DFT results

## CsErGeSe3 (P21/m)
r2SCAN+rVV10 shifted to the HSE06 gap results
principal refractive index at 589 nm (axis inclined 19° to c): 2.52
refractive index at 589 nm in a direction 42° from the a axis: 2.64
b-axis refractive index at 589 nm: 3.80

## Ti2Co4Ga3 (P-3m1)
r²SCAN results
average imaginary part of the interband relative permittivity (800–2500 nm): 21

## Ti6Pd7Al16 (Fm-3m)
r²SCAN results
average Ti Bader charge: 1.04 e
average Pd Bader charge: -3.86 e
average Al Bader charge: 1.30 e

## Cs5P2Br2 (Cmce)
HSE results
magnitude of the largest P magnetic moment within atomic spheres: 0.14 μ_B

## Ir2AlB2 (I4/mmm)
r²SCAN results
Fermi-level density of states: 0.41 per eV per atom

## Re2N (P63/mmc)
r²SCAN results
450 nm reflectance: 52 %
550 nm reflectance: 55 %
633 nm reflectance: 55 %
650 nm reflectance: 55 %

## Cu2SeS3 (Pm)
HSE results
computed E_gap: 0.00 eV

## Fe6AlSi5 (Immm)
r²SCAN results
average Fe Bader charge: -0.73 e
average Al Bader charge: 2.28 e
average Si Bader charge: 0.42 e

## LaAm3N4 (Cmmm)
r²SCAN results
Drude plasma frequency: 1.84 eV
vF,rms: 1.95 ×10⁵ m/s
λ × ρ0: 30.3 ×10⁻¹⁶ Ω m²
lowest Drude plasma frequency: 1.39 eV
largest intraband plasma frequency: 2.25 eV
best-axis ρλ: 20.3 ×10⁻¹⁶ Ω m²

## TaNb2Sn (Ama2)
r²SCAN results
partial DOS of Ta 5d states at EF per eV and Ta atom: 1.40
partial DOS of Nb 4d states at EF per eV and Nb atom: 1.41
partial DOS of Sn 5s states at EF per eV and Sn atom: 0.030
partial DOS of Sn 5p states at EF per eV and Sn atom: 0.27

## Ta6Nb5Ir (Immm)
r²SCAN results
stiffness matrix element C44: 58.2 GPa
stiffness matrix element C55: 68.5 GPa
stiffness matrix element C66: 55.7 GPa

## CsNaNpF6 (P-31c)
r²SCAN results
μ_Np: 2.57 μ_B

## Ti10Ge6C (P-31m)
r²SCAN results
Im ε_inter at ħω = 0.5 eV: 61
Im ε_inter at ħω = 0.75 eV: 33
Im ε_inter at ħω = 1 eV: 22
Im ε_inter at ħω = 1.25 eV: 21
Im ε_inter at ħω = 1.5 eV: 24
Im ε_inter at ħω = 2 eV: 18

## C32H30Mn2N2O10 (P-1)
r2SCAN+rVV10 results
modulus of the manganese nuclear quadrupole coupling e²Qq/h: 25.5 MHz
highest zero-field quadrupole resonance frequency of the Mn nuclei: 7.08 MHz

## C14H26CdN2O12 (P-1)
r2SCAN+rVV10 results
bulk modulus B: 18 GPa

## BaGa2Al2 (P4/nmm)
r²SCAN results
main component Vzz of the EFG tensor at Ba: 3.59 ×10²¹ V/m²
asymmetry parameter of the electric field gradient at Ba: 0.00
modulus of the barium nuclear quadrupole coupling e²Qq/h: 20.5 MHz
highest zero-field quadrupole resonance frequency of the Ba nuclei: 10.3 MHz